ωB97M-V//ωB97X-D3(BJ) run on gaseous GeH2(NH2)2, name: diaminogermane finished: ΔE_relax (cation, neutral geometry → cation geometry) = -0.97 eV
ωB97M-V//ωB97X-D3(BJ) run on gaseous TaCl4(StBu), name: (tert-butanethiolato)tetrachlorotantalum finished: ΔE_relax (cation, neutral geometry → cation geometry) = -1.14 eV, change in anion energy upon geometry optimization from the neutral structure = -0.25 eV
ωB97M-V//ωB97X-D3(BJ) run on gaseous Sn(nBu)Cl2, name: butyldichlorotin finished: ΔE_relax (cation, neutral geometry → cation geometry) = -1.15 eV, change in anion energy upon geometry optimization from the neutral structure = -0.69 eV
ωB97M-V//ωB97X-D3(BJ) run on gaseous (SiMeCl2)2, name: 1,1,2,2-tetrachloro-1,2-dimethyldisilane finished: ΔE_relax (cation, neutral geometry → cation geometry) = -0.71 eV
ωB97M-V//ωB97X-D3(BJ) run on gaseous CHFCl2, name: dichlorofluoromethane finished: ΔE_relax (cation, neutral geometry → cation geometry) = -0.53 eV
ωB97M-V//ωB97X-D3(BJ) run on gaseous CH3CCl3, name: 1,1,1-trichloroethane finished: E⁺(R_cation) − E⁺(R_neutral) for a cation made of weakly interacting fragments = -0.47 eV
ωB97M-V//ωB97X-D3(BJ) run on gaseous Pt(OH)2, name: dihydroxoplatinum (remark: a ground state's spin is unsure; spin-contaminated) finished: ΔE_relax (cation, neutral geometry → cation geometry) = -0.26 eV
ωB97M-V//ωB97X-D3(BJ) run on gaseous WCl5(SH), name: pentachloro(sulfanyl)tungsten finished: ΔE_relax (cation, neutral geometry → cation geometry) = -0.89 eV, change in anion energy upon geometry optimization from the neutral structure = -0.36 eV
ωB97M-V//ωB97X-D3(BJ) run on gaseous MoCl5(SMe2), name: pentachloro(dimethyl sulfide)molybdenum (remark: a ground state's spin is unsure) finished: ΔE_relax (cation, neutral geometry → cation geometry) = -0.19 eV
ωB97M-V//ωB97X-D3(BJ) run on gaseous ReOCl3, name: trichlorooxorhenium finished: ΔE_relax (cation, neutral geometry → cation geometry) = -0.36 eV, change in anion energy upon geometry optimization from the neutral structure = -0.38 eV
ωB97M-V//ωB97X-D3(BJ) run on gaseous GaH3(NHMe2), name: (dimethylamine)trihydridogallium finished: E⁺(R_cation) − E⁺(R_neutral) for a cation made of weakly interacting fragments = -1.84 eV
ωB97M-V//ωB97X-D3(BJ) run on gaseous InMe2(CF3), name: dimethyl(trifluoromethyl)indium finished: ΔE_relax (cation, neutral geometry → cation geometry) = -1.38 eV, change in anion energy upon geometry optimization from the neutral structure = -0.79 eV